Calculated properties

supported Pt_3 cluster on bare AlN(10-10), lowest form found, unreacted with the surface by rev-vdW-DF2 (remark: the same calculation in r2SCAN+rVV10 missed its lab check; the program warned about an electronic state) => Eb = (E_slab + n E_atom − E_cluster/slab)/n 4.68 eV
cluster of 4 Cu atoms on Si(111) with each top Si atom bonded to one CH3, lowest form found, unreacted with the surface by HSE06+D3(BJ)//r2SCAN+rVV10 (remark: the same calculation in r2SCAN+rVV10 missed its lab check) => Eb = (E_slab + n E_atom − E_cluster/slab)/n 1.58 eV, E_2 + E_2 − EN (adsorbed clusters, N the total number of atoms) 1.33 eV